Simulation summary

single W adatom on Ga-substituted Ta(110) (Ga in 1/4 of the top layer) / r²SCAN+rVV10 (remark: the added element's arrangement is assumed) / distance to the nearest Ga atom (at the easiest hop's saddle): 2.41 Å / height above the clean surface's outermost atom (at the easiest hop's saddle): 1.16 Å / Bader charge (at the easiest hop's saddle): -0.50 e / magnitude of its Hirshfeld spin moment (at the easiest hop's saddle): 0.00 μB